Calculated properties

Compound & Symmetry & Theory & E$_{form}$ [eV atom⁻¹] \\
\hline
W2AlPt & Pmmm & PBEsol & -0.15 \\
CaSiN$_{2}$ & I$\bar{4}$2d & RPA@r2SCAN & -1.33 \\
BaPdP & P6$_{3}$/mmc & TM & -0.92 \\
InGa$_{6}$P$_{7}$ & I$\bar{4}$m2 & r2SCAN & -0.48 \\